Computed values

ScTe4Y (#15) by r²SCAN => average distance between Sc and its 8 nearest neighbours 3.139 Å, average distance between Y and its 8 nearest neighbours 3.180 Å
Co3FeScZr3 (#15) by r²SCAN => average distance between Sc and its 8 nearest neighbours 2.768 Å, average distance between Zr and its 8 nearest neighbours 2.756 Å